First-principles data

* GeBi₂S₂Te₂, sheet, +3.2% in-plane uniaxial strain perpendicular to the shortest lattice vector, other dimensions fixed: HSE06 hybrid DFT (remark: doubtful) IP 5.9 eV
* PbCdMgGeO₆ [R3]: mBJ calculated smallest valence-to-conduction band gap at the same k-point 1.680 eV